Formula  Symmetry  System  Method  Result
orthorhombic NaCd  Pmmn, orthorhombic  uniaxial strain ∥ [100]: -2.4%  DFT (r2SCAN)  N(E) within ~0.2 eV of EF 0.365 states/eV per atom
tetragonal SrBaRu2O6  P4/mmm, tetragonal  (001)-plane biaxial strain: -1.5%  revPBE  N(E) within ~0.2 eV of EF 0.494 states/eV per atom; spin polarisation near the Fermi level 2.26 %; maximum site-projected spin moment 0.883 μ_B